First-principles data

| Formula | System | Theory | Remark | Result |
|---|---|---|---|---|
| B/P co-doped amorphous silica (3 B and 2 P per 14 Si, Si28B6P4O75 supercell) | reaction P-O + HBr → P-Br + H-O of one molecule with one P-O bond, reactant complex at one typical site, bond length 1.56 Å, attacked P bound to 4 O, leaving O bound to 1 P and 1 Si with a bond angle of 138° | r2SCAN+rVV10 | the glass is a bond-switching model | q_Bader(attacked P) 3.77 e; Bader effective charge of the departing O atom -1.59 e; Bader charge on the Br atom of the molecule -0.32 e; transferred-H Bader charge 0.30 e |
| amorphous phosphosilicate with a 1:8 phosphorus-to-silicon atom ratio (represented by Si32P4O74) | reaction P=O + H2 → P(H)-OH of one molecule with one P=O bond, at one 1.45 Å bond picked for a low product, with the attacked P bonded to 4 O, and the double bond's O to 1 P, in the product | r2SCAN+rVV10 | the glass is a bond-switching model | q_Bader(attacked P) 3.54 e; q_Bader(double-bond O) -1.42 e; Bader charge on the attacking H atom of the molecule -0.50 e; transferred-H Bader charge 0.68 e |